Calculated properties

[r2SCAN with HSE06 band edges] Sr2ScSbO6 (P21/c), Si on Sb's site, in the growth that favours it most (remark: further charges may be stable): defect formation enthalpy with the Fermi energy at midgap = 1.11 eV
[r²SCAN] (10-10) GaNiTi surface (#189), terminated by a half-occupied layer of GaNiTi, with Ga beneath: Ti surface-atom displacement along the outward normal, referenced to the slab center = -0.26 angstrom, Ni surface-atom displacement along the outward normal, referenced to the slab center = -0.23 angstrom, Ga surface-atom displacement along the outward normal, referenced to the slab center = 0.24 angstrom
[r2SCAN with HSE06 band edges] scheelite-type SrMoO4 (I41/a), Nb on Mo's site (remark: further charges may be stable): zero-phonon line (ZPL) for electron capture at q = 0 = 3.52 eV, reorganization energy for electron capture by the q = 0 defect = 1.06 eV, average phonon energy for electron capture in charge state 0 = 58 meV, lower bound on the Huang–Rhys factor S for electron capture in charge state 0 = 18.2, classical barrier for electron capture by multiphonon emission at a center of charge 0 = 1.42 eV, emission peak energy for radiative electron capture in charge state 0 = 2.45 eV
[r²SCAN] (001) alpha-Al2Ca3N4 surface, N-terminated, with Ca beneath: occupied surface-state energy relative to the VBM = 0.47 eV, offset of the empty surface band minimum below the bulk CBM = 1.03 eV, isotropic surface stress f (tensile positive) = 0.7 N/m
[HSE06] rutile SnO2, Mn diffusing interstitially, q=+2, unpaired electrons: 5: migration energy barrier along the [0 0 1] direction = 0.15 eV
[r²SCAN] (001) orthorhombic TiY2O5 surface, YO-terminated, with O beneath, from the bulk band edges: IP = 5.73 eV
[r²SCAN] (10-10) Nb3NiSe6 surface (#182), terminated by a half-occupied layer of Nb2Se4, with NiNb2Se4 beneath: on-site magnetic moment μ of the outermost Ni atoms = 0.05 μ_B
[r2SCAN with HSE06 band edges] CdCuAgSiSe4 (#82), substitutional P impurity at the Si site: unpaired-spin count for q = +1 = 0.00, unpaired-spin count for q = 0 = 1
[HSE06] ordered ZnGe0.5Si0.5P2 (#82), substitutional Al impurity at the Si site: (0/-) level relative to the valence band maximum = 0.04 eV, (0/-) level's depth below the conduction band minimum = 1.85 eV
[HSE06] (GdxY1−x)2WO6 (x = 0.875) (#19), random substitutional alloy: theoretical electronic band gap = 4.95 eV
[HSE06] Sr2Bi2O7 (Imma), Sn on Bi's site, site 4d at 0.25 0.25 0.75: (+/-) level relative to the valence band maximum = 0.77 eV, (+/-) level's depth below the conduction band minimum = 0.90 eV
[r²SCAN] (111) InHfCu2 surface (#225), terminated by a half-occupied layer of In, with Cu beneath: workfunction = 4.67 eV
[r2SCAN with HSE06 band edges] ordered BeSn0.5Ge0.5As2 (#82), substitutional Sb impurity at the Sn site: unpaired-spin count for q = +1 = 0.00, unpaired-spin count for q = 0 = 1
[DD-RSH-CAM] 6H-SiC (P63mc), Al on Si's site, site 2a at 0 0 0 (remark: further charges may be stable): luminescence band width at room temperature for capture of an electron by the defect with charge 0 = 0.42 eV
[r2SCAN+rVV10] CdNH2I (#51): theoretical electronic band gap of a single layer = 3.15 eV, theoretical SOC-included band gap Eg of the monolayer = 3.03 eV
[r2SCAN+rVV10] (011) C9H11Cu2N15 surface (#2), terminated by N (out of HN), with H, H, HN, H (out of HN) and C2H beneath, from the bulk band edges: IP = 5.58 eV
[r²SCAN] gamma-TiAl (P4/mmm), dilute Mg solute (remark: it replaces Ti): solution energy E_sol at solute saturation = 0.53 eV, volume change ΔV = 3.2 Å³ per solute atom
[r²SCAN] CuGaxB1−xSe2 (x = 0.5) (#122), random substitutional alloy: avg. NN spacing (Ga–Se) = 2.41 angstrom, avg. NN spacing (B–Se) = 2.11 angstrom
[HSE06] NpYCl6 (#5): theoretical electronic band gap of a single layer = 3.69 eV
[HSE06] ZnO, Ag–Ga defect pair (Ag_Zn–Ga_Zn): (+/0) level relative to the valence band maximum = 0.77 eV, (+/0) level's depth below the conduction band minimum = 1.76 eV
[r2SCAN+rVV10 with HSE06 band edges] CdZnTe2 (Cm), Li on Cd's site, site 2a at 0.24 0 0.74, in the growth that favours it most: defect formation enthalpy with the Fermi energy at midgap = -0.06 eV
[HSE06] LiGeSe2 (#2), Ge monovacancy, Wyck. 2i, x/a = 0.07, y/b = 0.62, z/c = 0.95 (remark: further charges may be stable): (2+/+) level relative to the valence band maximum = 0.44 eV, (2+/+) level's depth below the conduction band minimum = 1.62 eV, (+/0) level relative to the valence band maximum = 0.57 eV, (+/0) level's depth below the conduction band minimum = 1.49 eV, (0/2-) level relative to the valence band maximum = 1.34 eV, (0/2-) level's depth below the conduction band minimum = 0.72 eV
[r²SCAN] IrO2 (P42/mnm), (101) surface, ending in O over Ir: isotropic surface stress f (tensile positive) = 1.4 N/m
[HSE06] cubic In2O3, Ga–Zn defect pair (Ga_In–Zn_In): total magnetic moment in charge state 0 = 1 μ_B, total magnetic moment in charge state -1 = 0 μ_B
[r2SCAN with HSE06 band edges] Hf7ZrO16 (P-1), Zr vacancy (remark: further charges may be stable): luminescence band width at room temperature for capture of an electron by the defect with charge -3 = 0.77 eV
[r²SCAN] (111) CmPt2 surface (#227), terminated by a half-occupied layer of Cm, with Pt beneath and, on the other side, terminated by a half-occupied layer of Cm, with 3 Pt beneath: avg. surface energy γs = 1.57 J/m^2, mean surface stress (fxx + fyy)/2 (tension positive) = 0.4 N/m
[r²SCAN] Tm2ReB6 (Pbam), (010) surface, ending in B over B: workfunction = 4.77 eV
[r²SCAN] Mn3Ag0.75Cu0.25N (#221), random substitutional alloy: average volume per atom = 12.8 A^3/atom
[r2SCAN with HSE06 band edges] SnSrO3 (#74), substitutional Al impurity at the Sn site (remark: further charges may be stable; The perfect crystal gains by a distortion that a defect or a carrier set off in another calculation, so it is probably unstable at 0 K, and these numbers are for the undistorted form): zero-phonon line (ZPL) for electron capture at q = 0 = 2.42 eV, reorganization energy for electron capture by the q = 0 defect = 1.01 eV, average phonon energy for electron capture in charge state 0 = 54 meV, lower bound on the Huang–Rhys factor S for electron capture in charge state 0 = 18.6, classical barrier for electron capture by multiphonon emission at a center of charge 0 = 0.49 eV, emission peak energy for radiative electron capture in charge state 0 = 1.41 eV
[r2SCAN on a learned potential's paths] orthorhombic perovskite ScLaO3, V_O migration, ion charge: -2, path: the easiest that leads in all three directions: 3D migration barrier = 0.57 eV
[r2SCAN with HSE06 band edges] Pb3Li14Rb2O14 (#71), Pb monovacancy, Wyck. 4i, x/a = 0, y/b = 0, z/c = 0.23: unpaired-spin count for q = +3 = 1, unpaired-spin count for q = +2 = 0.00, unpaired-spin count for q = +1 = 1, unpaired-spin count for q = 0 = 0.00, unpaired-spin count for q = -1 = 3, unpaired-spin count for q = -2 = 2
[r2SCAN with HSE06 band edges] cerussite (PbCO3) (#62): Fermi-level limit for hole doping measured upward from the top of the valence band = 1.25 eV